Computed values

Formula	Symmetry	Method	Result
CaCuSbSe3	P21/m	DFT-r2SCAN	electron effective mass m_e* along the b direction 0.15 m_0; electron effective mass along a direction 2° from [100] 0.41 m_0; electron effective mass at 2° from c* 8.1 m_0
CaTaWO6	P42nm	r2SCAN+U	m_e* in the ab plane 4.1 m_0; electron effective mass along the c axis 1.4 m_0
C4H8MgN2O8S	P-1	r2SCAN+rVV10	effective mass of electrons at an angle of 3° to the crystallographic b axis 12 m_0
RbSrCrF6	Imma	r2SCAN+U	electron effective mass m_e* along the a direction 0.83 m_0; electron effective mass along the c axis 12 m_0; electron effective mass m_e* along the b direction 19 m_0
BeInF3	Pnma	DFT-r2SCAN	electron effective mass m_e* along the a direction 0.41 m_0; electron effective mass along the c axis 0.43 m_0; electron effective mass m_e* along the b direction 1.4 m_0
SrMoF6	C2/m	r2SCAN+U	electron effective mass m_e* along the b direction 4.1 m_0; electron effective mass along the c axis 4.9 m_0
K2Ca2AsP	P4mm	r2SCAN+rVV10	m_e* in the ab plane 0.27 m_0; electron effective mass along the c axis 0.44 m_0
LiSrLa3MnO8	Amm2	r2SCAN+U	electron effective mass along the c axis 3.5 m_0; electron effective mass m_e* along the b direction 7.3 m_0; electron effective mass m_e* along the a direction 8.2 m_0
CsTiF4	P4/nmm	r2SCAN+U	m_e* in the ab plane 23 m_0
Sr2NiH4	Pmmn	DFT-r2SCAN	electron effective mass m_e* along the b direction 0.56 m_0; electron effective mass m_e* along the a direction 1.0 m_0; electron effective mass along the c axis 2.8 m_0
SrB2Se4	R-3	r2SCAN+rVV10	m_e* in the ab plane 1.5 m_0; electron effective mass along the c axis 1.3 m_0
CoSeO3·H2O	P21/c	r2SCAN+U+rVV10	electron effective mass along a direction 2° from [100] 20 m_0